DFT results

* monoclinic CaBAsO₅ in P2₁/c, No. 14: DD-RSH-CAM with spin-orbit coupling calculated DD-RSH-CAM direct–fundamental gap difference E_g,dir − E_g 0.15 eV
* CaNd2Ga2O7 in Cc, (010) surface: r²SCAN (remark: 4f levels left out) valence band maximum below the vacuum level 6.21 eV
* Ir2ZnTe in P4/nmm: r²SCAN compression modulus 43 GPa
* monoclinic Li₄CdGe₂TeSe₆ in Cc, No. 9: r²SCAN mean atomic volume 25.3 Å3/atom
* monoclinic MgAu₂P₂S₆ in C2/m, No. 12: r2SCANh formation energy from the elements -0.48 eV per atom
* Ba2MoO5 in Pna21, (010) surface: r²SCAN surface energy per unit area 0.48 J/m^2
* tetragonal CaCdZn₂F₈ in I4̄, No. 82, (001) surface: r²SCAN surface energy per unit area 0.59 J/m^2
* tetragonal KGa₂TiSbO₈ in P4₂/m, No. 84: a learned potential, on slabs that it relaxed and DFT didn't average surface energy of the equilibrium crystal shape from slabs relaxed with a machine-learned potential rather than DFT 0.82 J/m^2, surface area share of the dominant form in the equilibrium morphology (slabs relaxed by ML potential, not DFT) 72 %, Wulff shape flatness (MLIP-relaxed slabs, no DFT relaxation) 1, elongation of the equilibrium crystal shape from slabs relaxed with a machine-learned potential rather than DFT 1.83, equilibrium morphology sphericity (slabs optimised by ML potential, not by DFT) 0.83
* Cu6Al19Se32 in P-42m, (001) surface: r²SCAN surface energy per unit area 0.36 J/m^2
* monoclinic NbS₂I₂ in C2/m, No. 12: r²SCAN density ρ 4.41 g/cm3, cohesive energy per atom 3.75 eV per atom
* trigonal ThTe₂ in P3̄m1, No. 164: r²SCAN formation energy from the elements -1.40 eV per atom
* tetragonal ordered Ge₀.₂Si₀.₈P in P4₂/m, No. 84: r²SCAN mean atomic volume 26.8 Å3/atom